the (110) RuHfSb surface in F-43m, cubic (8.8 Å film) was studied in TM, where its N(E) within ~0.2 eV of E$_F$ equals 1.023 states/eV per atom.
ordered Sc$_2$Hf$_{0.5}$Ti$_{0.5}$O$_5$ in Amm2, orthorhombic was studied in SCAN (remark: doubtful: it includes the strain energy of another functional's geometry), where its formation energy per atom equals -3.82 eV per atom.